First-principles data

LaCu4Ag2 (I4/mmm) by GGA-PBEsol => softest optical mode frequency at q = 0 (negative if unstable) 43.65 cm^-1, basal-plane resistivity due to electron-phonon scattering at 300 K 36.78 micro-ohm cm, phonon contribution to the c-axis resistivity at 300 K 39.02 micro-ohm cm, λe-ph 0.676, electronic mean free path ℓ at 300 K 3.272 nm
Rb2AuCl (Cmcm), -2.4% uniaxial strain along [010] by HSE => softest optical mode frequency at q = 0 (negative if unstable) 24.36 cm^-1
RbNa2NbO4 (I-42m) by GGA-PBEsol => softest optical mode frequency at q = 0 (negative if unstable) 95.89 cm^-1, average ε∞ 2.894, mean long-wavelength refractive index 1.701, linear birefringence (e-ray index minus o-ray index) 0.013
chalcopyrite CdSiAs₂ (I-42d), +1.5% shear strain between [110] and [001] by GGA-PBEsol => softest optical mode frequency at q = 0 (negative if unstable) 44.89 cm^-1
monoclinic Ge₆S₂Te₃Se (Cm) by PET-MAD-S 1.6 (machine-learned potential) => softest optical mode frequency at q = 0 (negative if unstable) 31.31 cm^-1
tetragonal MgNi₂AuN (P4/mmm) by HSE => softest optical mode frequency at q = 0 (negative if unstable) 55.14 cm^-1
monoclinic Cs₄AuHCl₂ (P2/m), +1.5% uniaxial strain along [010] by HSE => softest optical mode frequency at q = 0 (negative if unstable) 24.42 cm^-1
rhombohedral Sn₃Te₄ (R-3m) by r2SCAN+rVV10 => softest optical mode frequency at q = 0 (negative if unstable) 26.01 cm^-1